optB88-vdW//rev-vdW-DF2 gives the reaction CH3C(O)NCH2* + O* → CH3C(O)NCH* + OH* on Ru(10-15) (remark: the same calculation in rev-vdW-DF2 missed its lab check) an activation barrier from the separately adsorbed reactants of 1.53 eV.

rev-vdW-DF2 predicts that the reaction MoO2Cl2* + H* → MoO2Cl* + HCl* on Mo(321) precovered with 10.8 H per nm² (1.11 nm² cell) (remark: this method missed its lab check on clean surfaces' barriers; a pose with a barely broken bond is lower; an adsorbed state may be short-lived; it may split as it lands; the layer rearranges into a higher form than its reference, and a lower one may exist; only an estimate, as no saddle converged) has an activation barrier from the separately adsorbed reactants of 2.00 eV.